Crystal; System; Theory; Remark; Result
chlorinated monoclinic HfO2(-111), with 2.3 terminal Cl and 6.9 bridging Cl per nm²; one impact of a neutral 25 eV Ar atom, incident along the normal, aimed at a point 0.1 Å from the highest Hf atom, on a line that passes 0.10 Å from Hf at the top and 1.27 Å from O 1.5 Å below the top, slab at 0 K; r2SCAN molecular dynamics; "not checked against measurements; the total energy wasn't well conserved; one trajectory, not a mean"; "E_kin(reflected Ar) 9.22 eV; Ar energy retention on reflection 36.9 %"
bare Ge(100), with buckled dimers (p(2×2)); one impact of a neutral 50 eV Ar atom, incident along the normal, on a line that passes 0.78 Å from Ge 3.0 Å below the top and 1.28 Å from Ge 4.4 Å below the top, slab at 0 K; r2SCAN molecular dynamics; "not checked against measurements; one trajectory, not a mean"; "E_kin(reflected Ar) 0.85 eV; Ar energy retention on reflection 1.7 %; outgoing angle of the reflected argon atom with respect to the surface normal 7 °; scattering angle of reflected Ar relative to the incident direction 173 °"
Si(100)-(2×1) bearing one H on each dimer atom, 6.8 per nm² of these then exchanged for Cl; one impact of a neutral 25 eV Ar atom, incident along the normal, on a line that passes 1.95 Å from Cl 1.9 Å above the top and 1.23 Å from Si 2.5 Å below the top, slab at 0 K; r2SCAN molecular dynamics; "not checked against measurements; one trajectory, not a mean"; "E_kin(reflected Ar) 0.82 eV; Ar energy retention on reflection 3.3 %; outgoing angle of the reflected argon atom with respect to the surface normal 34 °; scattering angle of reflected Ar relative to the incident direction 146 °"
Si0.5Ge0.5(100)-(2×1), with one Cl on each dimer atom; one impact of a neutral 50 eV Ar atom, incident along the normal, aimed at a point 0.1 Å from the highest Si atom, on a line that passes 0.64 Å from Cl 1.9 Å above the top and 0.10 Å from Si at the top, slab at 0 K; r2SCAN molecular dynamics; "not checked against measurements; the slab is thin for this impact; one trajectory, not a mean"; "E_kin(reflected Ar) 1.40 eV; Ar energy retention on reflection 2.8 %; outgoing angle of the reflected argon atom with respect to the surface normal 33 °; scattering angle of reflected Ar relative to the incident direction 147 °"